Simulation summary

Within LDA, PtSe₄Sn (space group P3̄m1) is found to have an average DOS within approximately ±0.4 eV of the Fermi level of 0.231 states/eV per atom.

Within AM05, P substituting for C (site 1 of 3) in TiTa3C3 (space group R3m) (16.7% P) is found to have an average DOS within approximately ±0.4 eV of the Fermi level of 0.396 states/eV per atom.